DFT results

According to WC, Al2In4AsPSb4 [C2] has an energy of formation of -0.1 eV per atom.
At the r²SCAN level, Zn3Hf [Pm-3m] shows an energy of formation of -0.2 eV per atom.